At the hybrid DFT (HSE06) level, the complex formed by a substitutional Ge impurity at the Ga site and a substitutional Li impurity at the Ga site (Ge<sub>Ga</sub>–Li<sub>Ga</sub>) in wurtzite GaN (charge 0, spin 1/2, about Cs symmetry, nucleus: N with 4 Ga at 1.94 to 1.96 Å, 2.99 Å from the atom with the most spin, mean of 2 alike) shows a spin-up minus spin-down p occupation in the atom's PAW sphere of 0.033 electrons.
According to hybrid DFT (HSE06), the complex formed by a substitutional Ag impurity at the Zn site and a substitutional Sn impurity at the Zn site (Ag<sub>Zn</sub>–Sn<sub>Zn</sub>) in B4 ZnO (charge +2, spin 1/2, about C1 symmetry, nucleus: O with 3 Zn at 1.95 to 2.00 Å and 1 Ag at 2.03 Å, 2.03 Å from the atom with the most spin) has a spin-up minus spin-down p occupation in the atom's PAW sphere of 0.164 electrons.
According to hybrid DFT (HSE06), Ag on Sn's site in rutile SnO2 in P42/mnm (charge 0, spin 1/2, about C2h symmetry, nucleus: O with 1 Ag at 2.02 Å and 2 Sn at 2.08 Å, 2.02 Å from the atom with the most spin, mean of 2 alike) has a spin-up minus spin-down p occupation in the atom's PAW sphere of 0.028 electrons.
At the hybrid DFT (HSE06) level, the complex formed by a substitutional In impurity at the Hf site and the Cu interstitial (In<sub>Hf</sub>–Cu<sub>i</sub>) in monoclinic HfO<sub>2</sub> (charge +1, spin 1/2, about C1 symmetry, nucleus: O with 1 Cu at 1.90 Å, 2 Hf at 2.09 to 2.17 Å and 1 In at 2.25 Å, 1.9 Å from the atom with the most spin) shows a spin-up minus spin-down p occupation in the atom's PAW sphere of 0.077 electrons.
According to hybrid DFT (HSE06), a substitutional Y impurity at the Zr site (Y<sub>Zr</sub>) in HfZrO<sub>4</sub> in Pc (polar orthorhombic phase, Hf and Zr in alternate (001) planes, charge +1, spin 1, about C1 symmetry, nucleus: O with 1 Zr at 2.13 Å, 1 Hf at 2.19 Å and 1 Y at 2.38 Å, with the most spin) (remark: a lower, rearranged state exists) has a spin-up minus spin-down p occupation in the atom's PAW sphere of 0.648 electrons.
At the hybrid DFT (HSE06) level, Sc on Al's site next to interstitial N in wurtzite AlN in P63mc (charge +2, spin 1/2, about Cs symmetry, nucleus: N with 3 Al at 1.86 to 1.91 Å and 1 Sc at 2.02 Å, 2.8 Å from the atom with the most spin, mean of 2 alike) shows a spin-up minus spin-down p occupation in the atom's PAW sphere of 0.013 electrons.
According to hybrid DFT (HSE06), the complex formed by a substitutional Be impurity at the Ga site and a substitutional Ca impurity at the Ga site (Be<sub>Ga</sub>–Ca<sub>Ga</sub>) in beta-Ga<sub>2</sub>O<sub>3</sub> in C2/m (charge -1, spin 1/2, on the Ga site with 4 O at a mean 1.84 Å and the Ga site with 6 O at a mean 2.00 Å, about C1 symmetry, nucleus: O with 1 Be at 1.63 Å and 2 Ga at 1.84 to 1.93 Å, 2.41 Å from the atom with the most spin) has a spin-up minus spin-down p occupation in the atom's PAW sphere of 0.091 electrons.
According to hybrid DFT (HSE06), the complex formed by a substitutional N impurity at the O site and an Y vacancy defect (N<sub>O</sub>–Vac<sub>Y</sub>) in bixbyite Y<sub>2</sub>O<sub>3</sub> (charge +1, spin 1/2, on the Y site with 6 O at a mean 2.28 Å, about C1 symmetry, nucleus: N with 2 O at 1.36 Å and 2 Y at 2.87 to 2.94 Å, part of the defect and with the most spin) has a spin-up minus spin-down p occupation in the atom's PAW sphere of 0.461 electrons.